| Compound | Space group | System | Functional | Remark | Result | experimental value |
|---|---|---|---|---|---|---|
| PdNi4 | - | (110) film, about 9 Å thick ({100} on the underlying cubic axes), with Au for the outermost Pd | DFT-PBEsol | - | magnetic moment 0.57 μB/atom | - |
| chalcopyrite cadmium silicon phosphide | - | Ge_Si defect, substitution level 1/8 | PET-OMat-S (machine-learned potential) | - | substitution energy E_sub 0.44 eV | - |
| NbIr | P21/m | (001) surface, 14.6 Å film | DFT-HSE06 | - | calculated electronic band gap 0.00 eV | bulk NbIr (phase not stated): band gap 0 eV (a metal, no gap) |
| AlAsSiS | P3m1, No. 156 | nanosheet, 3 layers thick | MS-PBEl | - | directionally averaged hole effective mass (harmonic mean) 0.191 mₑ | - |
| Co2Pt2Ni7 | C2/m, No. 12 | (100)-oriented surface, 11.4 Å thick | DFT-HSE06 | doubtful: it includes the strain energy of another functional's geometry | specific surface energy 1.63 J/m^2 | - |
| Mg2AgInSe4 | Cm | (010) surface, 8.5 Å film | DFT-HSE06 | - | mean nearest-neighbour distance 2.529 angstrom; slab thickness d between the centres of the outermost atoms 7.121 angstrom; shortest interatomic distance 2.453 angstrom | - |
| ScNiAlN | P4/nmm | (100) surface, 9.9 Å film | DFT-r2SCAN | - | WF 3.62 eV | - |
| Co3PtNi2 | P3m1, No. 156 | - | DFT-PBEsol | - | DOS within ~0.2 eV of E_F 1.075 states/eV per atom; spin polarization P close to the Fermi level -69.72 %; Voigt–Reuss–Hill shear modulus 118.9 GPa; Young's modulus (Voigt–Reuss–Hill average) 305.9 GPa; elastic stiffness constant C11 441.0 GPa; elastic stiffness constant C12 162.5 GPa | - |
| BaSrMgPd | R3m, No. 160 | - | DFT-PBEsol | - | V/N 36.7 Å3/atom | - |
| ordered Hf0.6Ti0.4Se2 | C2/m, No. 12 | nanosheet, 2 layers thick | HISS | - | calculated electronic band gap 0.97 eV | - |
| Fr3HCl2 | P-3m1, No. 164 | - | DFT-r2SCAN | - | calculated maximum gap around the Fermi energy 3.064 eV; calculated occupied-unoccupied gap 3.064 eV | - |
| Y4AsSe3 | Cmmm, No. 65 | I_Se defect (site 1 of 2), substitution level 1/12 | DFT-r2SCAN | - | substitution energy E_sub 2.49 eV | - |
| Zr3Zn3N | Fd-3m, No. 227 | Al_Zn defect (12-fold site), substitution level 1/12 | DFT-PBEsol | - | DOS within ~0.4 eV of E_F 0.639 states/eV per atom | - |
| In2MnNiO6 | P2_1/c, No. 14 | - | r²SCAN+rVV10 | - | magnetic moment 0.50 μB/atom | - |
| Sr3LaPd4 | P4/mmm | Ag substituting for Pd (8-fold site), 1 in 16 | DFT-PBEsol | - | DOS within ~0.4 eV of E_F 0.393 states/eV per atom | - |
| Ca2PdAl3 | P6_3/mmc, No. 194 | - | PET-OMAD-S (machine-learned potential) | - | E_f -0.58 eV/atom | - |